Formula  Symmetry  System  Method  Remark  Result
bare Rh(111)  -  Cl atom (bonded to Mo) of intact adsorbed MoCl5, coverage 1.01 per nm²  r²SCAN on r²SCAN+rVV10 geometries  includes a rearrangement of the slab; a charge-transfer final state, so the main line may lie higher  q_Bader(Cl) with the core hole (hole charge included) 0.03 e; Bader electrons gained by the adsorbate upon core-hole creation (overestimates the charge transfer) 0.89
gas-phase addition Mo((CH3)3CN)2(N(CH3)2)2 + HCl → Mo((CH3)3CNH)((CH3)3CN)(N(CH3)2)2Cl  -  -  r²SCAN-D4//ωB97X-D3(BJ)  not checked against measurements  H(products) − H(reactants) at 298 K -88.9 kJ/mol
W_Hf defect near the amorphous HfO2/1L WS2 interface  -  2.2 Å into the amorphous HfO2 from interface 1, at a site bonded to 7 O, Fermi level at the VBM of monolayer WS2, against bcc W and hcp Hf  HSE06+D3(BJ)  one site in one model; not converged with the cell's size; its depth differs with its charge; a hybrid's energy for a metal is a doubtful reference; not checked against measurements  formation energy for a defect charge of +2 2.27 eV; formation energy for a defect charge of +1 4.03 eV
Si(100)-(2×1), with one H on each dimer atom  -  band of the bend of SiH bonded to three Si (2 modes per cell) at the reacting site before the step Si-H* + Si(nPr)(OMe)3 → Si-Si(nPr)(OMe)2* + MeOH, 1.2 nm² cell  DFT (PBEsol)  not checked against measurements  infrared band strength per cell for out-of-plane polarisation 0.1 km/mol
gaseous SnF3I  -  name: trifluoroiodotin  binary-encounter-Bethe (BEB) theory on G0W0 levels//ωB97X-D3(BJ)  this method missed its lab check  σ_max (total electron-impact ionization) 10.8 Å²
β-Si3N4  P63/m, No. 176  Hf_Si-C_Si pair, M_tot = 0 μ_B at q = 0, M_tot = 1 μ_B at q = -1  HSE06 hybrid DFT  such barriers missed their lab check, and real ones can be far lower  classical barrier for electron capture at charge state 0 (configuration-coordinate diagram) 1.27 eV; ΔE_b for e⁻ capture (Marcus), initial charge state 0 0.50 eV; classical barrier for hole capture at charge state -1 (configuration-coordinate diagram) 1.18 eV; hole capture barrier from Marcus theory (initial charge state -1) 1.82 eV
single Ni atom adsorbed on Pt(111) at a biaxial strain of −1.5%  -  -  DFT (PBEsol)  the same calculation in r2SCAN+rVV10 missed its lab check on metal adatoms  ΔE_ads from the free atom (negative = exothermic) -4.325 eV
F-43m GaAs host with thallium incorporated at 1.56% of the gallium lattice positions (3.4×10²⁰ cm⁻³)  -  periodic dopants in the neutral charge state, lattice vectors of the r2SCAN-relaxed undoped host, spin-orbit effects omitted  r2SCAN meta-GGA  not checked against measurements  zone-folding-corrected conduction-band group velocity relative to the undoped band's, at the Fermi level that one electron per dopant would give 1; Bloch character of the unfolded conduction band at the filling level for one electron per dopant atom 99 %; proportion of conduction-band wavefunction weight on Tl sites at E_F assuming one electron per dopant 1.5 %; CB weight on replaced host atom (undoped, at E_F for n = N_dopant) 0.9 %
the aqueous cleavage of the Si-O bond of Si(OH)3-OH by HF  -  6 further explicit waters, etchant at 1 mol/L, associative path  LC-ωPBE-D3(BJ)/SMD//B3LYP-D4  this method missed its lab check  activation free energy at 25 °C (largest rise from the reactants or any earlier minimum) 62.5 kJ/mol; log10 k (Eyring, per bond, k in s⁻¹, 25 °C, 1 M etchant) 1.8
Pt substituting for one Ru atom at a depth of 0.3 Å in Ru(10-11)  -  -  RPBE on rescaled rev-vdW-DF2 geometries  the same calculation in rev-vdW-DF2 missed its lab check on pure metals  E_sub (Pt replacing Ru, solid Pt and Ru as references) -0.74 eV; segregation energy ΔE_seg referenced to a like site 4.4 Å beneath the surface (negative values favour this site) -0.72 eV
bixbyite In2O3  Ia-3, No. 206  P_O, charge state +3, off-site P (interstitial–vacancy-like), free-carrier scattering neglected, defect concentration 1×10²⁰ cm⁻³  r²SCAN + T-matrix and Boltzmann transport  this method missed its lab check on dopants that give free carriers  κ_lat at 300 K with the defects modeled as pure mass disorder 13.4 W/(m K)
α-quartz SiO2(0001) with 9.7 F per nm²  -  etch step (*O)SiF3 + CHF3(g) → *OCHF2 + SiF4(g) (CHF3 breaking the last Si-O back bond; once the site has reacted with 1 HF), 1.44 nm² cell  HSE06-D3(BJ)//r²SCAN+rVV10  not checked against measurements  E_rxn (non-interacting products minus non-interacting reactants) 0.15 eV